Calculated properties

According to LDA, the (110) surface of VNi2Ga in Fm-3m (6.1 Å film) has a density of electronic states g(E) within roughly 0.2 eV on either side of the Fermi level of 1.240 states/eV per atom. At the PBEsol+D3(BJ) level, LaUAs<sub>2</sub> in P4/mmm shows a density of electronic states g(E) within roughly 0.2 eV on either side of the Fermi level of 1.966 states/eV per atom, a mean magnitude of the group velocity on the Fermi surface of 1.107 10⁵ m/s, a spin polarisation in the vicinity of the Fermi level of 83.80 % and a highest spin magnetic moment among all atomic sites of 2.107 μB. According to LDA, the (110) surface of VPd5Cu4 in P4/mmm (8.5 Å film) has a density of electronic states g(E) within roughly 0.2 eV on either side of the Fermi level of 0.605 states/eV per atom, a spin polarisation in the vicinity of the Fermi level of 28.43 % and a highest spin magnetic moment among all atomic sites of 1.863 μB. According to LDA, MoRu<sub>3</sub>Al<sub>2</sub> in P4/mmm has a density of electronic states g(E) within roughly 0.2 eV on either side of the Fermi level of 0.648 states/eV per atom. At the PBEsol level, the (10-10) facet of Y<sub>3</sub>PdZn<sub>3</sub>Ge<sub>2</sub> in P-62m (11.8 Å film) shows a density of electronic states g(E) within roughly 0.2 eV on either side of the Fermi level of 0.538 states/eV per atom. At the PBEsol level, the (100) facet of Sc<sub>3</sub>Pt<sub>2</sub>Al in Immm (3.5 Å film) shows a density of electronic states g(E) within roughly 0.2 eV on either side of the Fermi level of 0.993 states/eV per atom. According to r2SCAN, the (100) surface of Pd3InSn in C2/m (19.4 Å film) has a density of electronic states g(E) within roughly 0.2 eV on either side of the Fermi level of 0.317 states/eV per atom. According to r2SCAN, the (001) facet of ScFe<sub>4</sub>Si<sub>2</sub> in P4<sub>2</sub>/mnm (9.3 Å film) has a density of electronic states g(E) within roughly 0.2 eV on either side of the Fermi level of 0.799 states/eV per atom, a spin polarisation in the vicinity of the Fermi level of -20.79 % and a highest spin magnetic moment among all atomic sites of 2.635 μB. At the HSE12s level, the (11-20) facet of Ag<sub>3</sub>Cu<sub>2</sub>Al<sub>3</sub> in R3m (7.1 Å film) (remark: doubtful) shows a density of electronic states g(E) within roughly 0.2 eV on either side of the Fermi level of 0.267 states/eV per atom. According to r2SCAN, the (100) facet of SrAgIn<sub>2</sub>Sn in I4mm (6.9 Å film) has a density of electronic states g(E) within roughly 0.2 eV on either side of the Fermi level of 0.376 states/eV per atom. According to BEEF-vdW, the (110) surface of Zr4TiIn5 in P4/mmm (8.7 Å film) has a density of electronic states g(E) within roughly 0.2 eV on either side of the Fermi level of 1.075 states/eV per atom. At the r2SCAN level, the (110) surface of Ca2AuGa in Fm-3m (5.1 Å film) (remark: doubtful) shows a density of electronic states g(E) within roughly 0.2 eV on either side of the Fermi level of 0.653 states/eV per atom.